With HSE06//r²SCAN+rVV10, we obtain for the removal of one surface atom as H2O(g) on hydroxyl-covered (111) facet of bixbyite-structured In$_{2}$O$_{3}$ carrying 3.4 bridged OH groups per square nanometer, after taking up 1.1 HCl per square nanometer (1.78 nm² cell) (remark: not checked against measurements; a rebuilt layer, which a real surface needn't reach; an upper bound) a ΔE$_{removal}$ at the most favorable site found, with any ligands drawn from the surface of 0.98 eV.

Calculations on Mg-substituted wurtzite ZnO (50% cation-site substitution) ((0001) film at +1% biaxial strain, one quasi-random Zn24Mg24O48 cell, single domain) with r²SCAN+rVV10 (remark: not checked against measurements) yield an elastic stiffness coefficient c11 (Voigt notation) of 203 GPa, an elastic stiffness coefficient c12 (Voigt notation) of 115 GPa, an elastic stiffness coefficient c13 (Voigt notation) of 106 GPa, an elastic stiffness coefficient c33 (Voigt notation) of 155 GPa and an elastic stiffness coefficient c44 (Voigt notation) of 50 GPa.

With r²SCAN+rVV10 with HSE06 band edges, we obtain for interstitial N in 2H-tungsten disulphide (P6$_{3}$/mmc, #194) (remark: a lower state may be missing; such peaks were too low in GaN) an emission peak energy for radiative electron capture in charge state 0 of 0.78 eV.

With r²SCAN+rVV10//rev-vdW-DF2, we obtain for the (012) surface of Ni2Si (Pnma) (outer planes as cut: Si/Si/Ni/Ni at depths of 0.0/0.1/0.4/0.5 Å, axes: 5.0 × 3.7 × 7.0 Å) (remark: not checked against measurements) a γ$_{surf}$ (at mid-range chemical potentials) of 2.46 J/m2.

Calculations on N/Mo(110) with 14.3 N atoms nm⁻² adsorbed on the originally clean surface (0.84 nm² cell) with r²SCAN+rVV10 (remark: a rebuilt layer, which a real surface needn't reach; from a provisional projection) yield an avg. ICOHP(Mo–Mo) of intact backbonds before modification (lifted surface Mo bound to 3 added N) of -2.23 eV and an ICOHP_avg of the unbroken back bonds to Mo following modification (raised surface Mo bearing 3 added N) of -1.26 eV.

With r²SCAN+rVV10, we obtain for AlMe3 adsorbed on bare Cu(111) (coverage 1.14 per nm², intact) a change in work function on adsorption (ΔΦ) of -0.41 eV.

With transition-state theory with Eckart tunneling on ωB97M-V//ωB97X-D3(BJ), we obtain for the gas-phase reaction H2O + cyclo[CH2SiH2CH2SiH2] → CH3SiH2CH2SiH2OH (second reactant: a molecular model of a carbosilane ring of two Si; surface modeled: a low-k organosilicate) (remark: not checked against measurements) a log10(k$_{∞}$/k$_{coll}$) at 100 °C of -22.1, a log10(k$_{∞}$/k$_{coll}$) at 200 °C of -18.3, a log10(k$_{∞}$/k$_{coll}$) at 300 °C of -15.9 and a log10(k$_{∞}$/k$_{coll}$) at 400 °C of -14.1.

With r²SCAN-D4//ωB97X-D3(BJ), we obtain for gaseous W(PF3)3 (name: tris(trifluorophosphine)tungsten) (remark: not checked against measurements) a vertical ionization energy of 8.57 eV, an adiabatic ionization energy (AIE) of 8.12 eV, a vertical electron affinity (VEA) of 2.10 eV, an electron affinity (adiabatic) of 2.32 eV and a VDE of the anion of 2.46 eV.

Calculations on La-substituted wurtzite Al$_{0.67}$Sc$_{0.33}$N (16.7% cation-site substitution) ((0001) film at +1% biaxial strain, one quasi-random Al24Sc16La8N48 cell, uniform polarization reversal through the layered hexagonal structure) with r²SCAN+rVV10 yield a transition-state cell volume normalized per cation site of 24.82 Å³, a c/a ratio in the transition-state geometry of 1.395 and a computed band gap E$_{g}$ (at the transition state) of 1.46 eV.

Calculations on Ru/Pd(111) (single adatom) with transition-state theory on RPBE with PBEsol's prefactor (remark: the same calculation in r2SCAN+rVV10 missed its lab check on barriers; the slab's magnetism may be an artefact) yield a single-path hopping rate in the most favourable direction at 25 °C of 3.4e+10 s⁻¹ and a single-path hopping rate in the most favourable direction at 100 °C of 8e+10 s⁻¹.

Calculations on a Ga atom (bonded to 4 O; 3.81 Å from the defect) at interstitial H (charge -1; as a hydroxyl; nearest metals Ga at 2.3 Å, In at 2.6 Å, Zn at 3.0 Å, Ga at 3.1 Å and In at 3.1 Å) in InGaZnO$_{4}$ in a low-density amorphous state at 4.75 g/cm³ with r2SCAN (remark: not checked against measurements; a learned potential made the glass; metals trap two of the electrons, and in HSE06 such forms are almost never as stable as charge +1; without the cell's charged background, about 0.2 eV higher per unit of positive charge; with the core hole its sign may differ) yield a Ga 1s binding energy shift in the initial-state approximation, relative to the Ga mean in the pristine film of -0.39 eV and an initial-state chemical shift of the Ga 1s XPS binding energy from the same atom's defect-free value of -0.22 eV.

Calculations on a Ga atom (bonded to 4 O; 3.24 Å from the defect) at an O vacancy holding one H (charge +1; as H on metal; the missing O was bonded to 1 Ga and 3 Zn; nearest metals Zn at 1.7 Å, Zn at 1.8 Å, Zn at 2.6 Å, Ga at 3.2 Å and Ga at 3.2 Å) in amorphous Ga-Zn oxide (Ga:Zn = 1:1) with r2SCAN (remark: not checked against measurements; a learned potential made the glass; includes a lasting rearrangement of the glass; without the cell's charged background, about 0.2 eV higher per unit of positive charge; with the core hole its sign may differ) yield a Ga 1s binding energy shift in the initial-state approximation, relative to the Ga mean in the pristine film of 0.30 eV and an initial-state chemical shift of the Ga 1s XPS binding energy from the same atom's defect-free value of 0.55 eV.

Calculations on a vacancy–vacancy defect pair (V$_{Ga}$–V$_{O}$) in monoclinic gallia (in its lowest form at each charge) with r2SCAN (remark: the supercell may bias an open shell's anisotropy; not checked against measurements) yield a biaxial strain coefficient of the formation energy, (001) plane, tensile strain positive, charge state q = 0 of 139 meV/% and a dE_f/dε (uniaxial stress ∥ [100], tensile ε > 0, q = 0) of 25 meV/%.

Calculations on the reaction Hthd → thd* + H* (by O-H scission; Hthd = 2,2,6,6-tetramethyl-3,5-heptanedione (enol)) on a-Al$_{2}$O$_{3}$ (7.2 OH/nm²) (2.22 nm² cell) with r²SCAN+rVV10 (remark: not checked against measurements; one patch of a glass that a learned potential made; the slab has a lower form) yield a reaction energy with the products still adsorbed, referenced to the separated reactants of -0.69 eV.

Calculations on the Ge–H bond-breaking reaction of GeH$_{3}$-H with HF in water (3 further explicit waters, etchant at 1 mol/L, direct path with no adduct) with ωB97M-V/C-PCM//B3LYP-D4 (remark: this method missed its lab check) yield a G$_{rel}$ of the reactant complex (RC) at 25 °C, with the infinitely separated reactants set to zero of 34.1 kJ mol⁻¹, a free energy change at 25 °C from the separate reactants to the transition state for Ge-F bond making, Ge-H bond breaking and 4 H transfers of 149.4 kJ mol⁻¹ and a free energy of the product complex with respect to the isolated reactants at 25 °C of 17.1 kJ mol⁻¹.

With PBEsol ΔSCF on r²SCAN geometries, we obtain for a Ga–Si defect pair (Ga$_{Hf}$–Si$_{Hf}$) in HZO (Pc, #7) (polar orthorhombic phase, Hf and Zr in alternate (001) planes, charge -1, atom: O with 1 Si at 1.66 Å, 1 Ga at 1.93 Å and 1 Zr at 2.23 Å, 1.7 Å from the defect) (remark: such values missed their lab check) an O 1s binding energy shift with respect to the corresponding site in the pristine bulk of 0.86 eV and an O 1s XPS chemical shift vs. the mean of all oxygen sites in the defect-free crystal of 0.63 eV.

With TASK on r²SCAN geometries, we obtain for Fd-3m Ge_(1−x)Bi_x with x = 0.781% (3.4×10²⁰ substitutional Bi atoms per cm³) (periodic array of neutral dopants, at the undoped r2SCAN lattice, no spin-orbit coupling, conduction band edge taken at L) (remark: not checked against measurements) a band velocity at the Fermi surface normalized to the undoped band's (corrected for the dopant array's band folding) of 0.95, a spectral weight retained by the unfolded band at E$_{F}$ of 94 %, a Bi-projected weight of the band at E$_{F}$ of 5.6 % and a projected weight of the undoped band on the atom to be replaced, at the Fermi surface of 0.8 %.

With ωB97M-V//ωB97X-D3(BJ), we obtain for the homogeneous gas reaction MoO$_{2}$Cl$_{2}$ + H$_{2}$ → Mo(OH)$_{2}$Cl$_{2}$ (addition route) (remark: not checked against measurements) an enthalpy of reaction at 298 K of -10.2 kJ mol⁻¹, a ΔG$_{r}$ at 1 bar and 100 °C of 22.6 kJ mol⁻¹, a ΔG$_{r}$ at 1 bar and 200 °C of 31.8 kJ mol⁻¹, a ΔG$_{r}$ at 1 bar and 300 °C of 41.0 kJ mol⁻¹ and a ΔG$_{r}$ at 1 bar and 400 °C of 50.3 kJ mol⁻¹.

With PBEsol ΔSCF on HSE06 geometries, we obtain for an O atom (bonded to 4 Hf at 2.08 to 2.24 Å; 4.0 Å into the amorphous HfO2 from the interface) in a stack of HfO$_{2}$ on indium-terminated (001) InP (remark: atoms' shifts narrowly missed their lab check; one small model of the interface) an oxygen 1s binding energy minus its average over the interior of the amorphous HfO$_{2}$ layer of 0.37 eV, an initial-state contribution to the O 1s core-level shift relative to the mean line inside the amorphous HfO$_{2}$ of 0.27 eV and a screening contribution to the O 1s binding energy shift relative to the average in the amorphous HfO$_{2}$ interior of 0.10 eV.

With r²SCAN-D4//ωB97X-D3(BJ), we obtain for the gas-phase ion-pair formation e⁻ + GaMe2(NC4H8) → GaMe2⁻ + NC4H8⁺ (rearranged) + e⁻ (ligand: pyrrolidino) (remark: not checked against measurements) a minimum energy thermochemically required for the reaction at 0 K of 7.62 eV.

Calculations on monoclinic P21/c HfO$_{2}$ with uncompensated V_O on 1.56% of the O sites (clamped to the polar phase's (111) plane at +2% biaxial strain, in its own lowest orientation, Hf32O63 cell) with LDA (remark: not checked against measurements) yield an energy above the polar Pca2_1 film of -15.2 meV per formula unit.

Calculations on H2O adsorbed on a full inhibitor layer of bis(dimethylamino)dimethylsilane (bound by SiMe2(NMe2)2 + H* → SiC4H12N* + C2H7N; 0.7 per nm²) on methyl-terminated amorphous SiO$_{2}$ with residual OH (2.8 Si-CH$_{3}$ and 1.4 OH per nm²), a model of SiOCH (1.45 nm² cell, gas at 10 Pa) with transition-state theory on rev-vdW-DF2//r²SCAN+rVV10 (remark: r2SCAN+rVV10 missed its lab check on layers' densities and losses; one patch of a glass that a learned potential made; the slab may have a lower form) yield a lg θ$_{eq}$ for molecular adsorption at 250 °C, with no reactions considered of -8.2.

Calculations on an O atom (bonded to 1 Ga and 2 Zn; 3.99 Å from the defect) at interstitial H (charge +1; as a hydroxyl; nearest metals Zn at 2.3 Å, Ga at 2.4 Å, Ga at 2.8 Å, Zn at 3.0 Å and Zn at 3.1 Å) in gallium zinc oxide (amorphous, 1 Ga per 2 Zn) with r2SCAN (remark: not checked against measurements; a learned potential made the glass; includes a lasting rearrangement of the glass; without the cell's charged background, about 0.2 eV higher per unit of positive charge; with the core hole its sign may differ) yield an O 1s binding energy shift in the initial-state approximation, relative to the O mean in the pristine film of -0.01 eV and an initial-state chemical shift of the O 1s XPS binding energy from the same atom's defect-free value of 0.03 eV.

With HISS, we obtain for hydrogen interstitial defect in amorphous In-Ga-Zn oxide of metal composition In:Ga:Zn = 5:1:3 (remark: a learned potential made the glass; not checked against measurements; some of its traps are shallow in r2SCAN, and may ionise in a larger cell) a standard deviation over samples of the +1/-1 transition level, between each charge's most stable site of 0.15 eV.

Calculations on the gas-phase dissociative electron attachment e⁻ + AlH2(OMe) → AlH2 + OCH3⁻ with r²SCAN-D4//ωB97X-D3(BJ) (remark: not checked against measurements) yield a minimum energy thermochemically required for the reaction at 0 K of 3.26 eV.

With r2SCAN, we obtain for O at the Σ3 (111)[1-10] symmetric tilt grain boundary (coherent twin) in fcc Rh (interstitial, 1.33 solute atoms per nm²) (remark: the solute's site lies off the boundary plane) a minimum O-Rh internuclear distance of 1.91 angstrom, a net Bader charge of the O solute atom of -0.87 e and a grain boundary expansion relative to the clean boundary, measured along the boundary normal of 0.09 angstrom.

With r²SCAN+rVV10//rev-vdW-DF2, we obtain for SiCl4 adsorbed on Si-terminated NiSi2(111) precovered with 2.6 Me-amd per nm² (1.54 nm² cell, Me-amd: N,N'-dimethylacetamidinate) (remark: the same calculation in rev-vdW-DF2 missed its lab check on clean surfaces) an adsorption energy (negative values indicate binding) of -0.42 eV.

With ωB97M-V/SMD//B3LYP-D4 with no outer waters, we obtain for [Zn(C$_{2}$H$_{7}$NO)$_{2}$(H$_{2}$O)$_{2}$]²⁺(aq) (octahedral, singlet, ligand bound by 2 alcohol OH and 2 amine N, protonated at coordinated alcohol O ×2; ligand, in any protonation state: ethanolamine) a Zn IAO atomic charge of 1.53 e, a mean intrinsic atomic orbital charge per ethanolamine ligand of 0.17 e, an average H2O ligand charge (IAO) of 0.06 e and a highest IAO charge on any H atom of 0.434 e.

Calculations on an N atom (in C4H12NSi; bonded to H, C and Si; accepting an H bond from N) of the adsorbed product of the step N-H* + SiH2(NHtBu)2 → N-SiH2(NHtBu)* + tBuNH2 on Si$_{3}$N$_{4}$(0001) (β phase, NH$_{2}$: 6.0 nm⁻², NH: 6.0 nm⁻²) (coverage 0.67 per nm²) with r²SCAN+rVV10 (remark: the product may have lower forms) yield an internuclear distance of the nitrogen-hydrogen bond of 1.01 angstrom, an internuclear distance of the nitrogen-carbon bond of 1.47 angstrom, an internuclear distance of the nitrogen-silicon bond of 1.73 angstrom, a r(H···A) as hydrogen-bond acceptor from N–H of 2.29 angstrom and a height above the topmost non-hydrogen atom of the adsorbate-free surface of 2.1 angstrom.

Calculations on Gd-substituted wurtzite AlN (4.17% cation-site substitution) (stress-free, one quasi-random Al46Gd2N48 cell, uniform polarization reversal through the layered hexagonal structure) with r²SCAN+rVV10 yield a spontaneous polarization P$_{s}$ (half the switched charge along c) of 131.7 μC cm⁻², a mean anion–cation relative displacement of 1.180 angstrom and a path-averaged effective charge of an anion of -2.97 e.

Calculations on the aqueous cleavage of the Si-Si bond of Si(OH)3-SiH2OH (a cluster model of silicon) by HF (3 further explicit waters, etchant at 1 mol/L, associative path) with ωB97M-V/SMD//B3LYP-D4 (remark: this method missed its lab check) yield a gas-phase electronic component of the free-energy barrier at 25 °C of 5.8 kJ mol⁻¹, an implicit solvation contribution to the free energy barrier at 25 °C of 1.3 kJ mol⁻¹, a zero-point vibrational energy (ZPVE) contribution to the Gibbs energy of activation at 25 °C of 15.5 kJ mol⁻¹, a thermal enthalpy correction to ΔG‡ (excluding ZPE) at 25 °C of -4.8 kJ mol⁻¹ and an entropic contribution (−TΔS‡) to the Gibbs free energy of activation at 25 °C of 61.1 kJ mol⁻¹.

With HSE06, we obtain for a Ge interstitial in diamond-cubic germanium (at the measured lattice, charge +1, spin 1/2, about Cs symmetry, nucleus: Ge with 6 Ge at 2.47 to 2.88 Å, part of the defect, 2.49 Å from the atom with the most spin) (remark: this charge is never the stable one; the isotropic part lacks core polarization) a germanium-73 hyperfine tensor eigenvalue closest to zero of -6.03 MHz, an intermediate-magnitude principal value of the ⁷³Ge hyperfine tensor of 8.27 MHz and a principal ⁷³Ge HFCC of greatest magnitude of 9.50 MHz.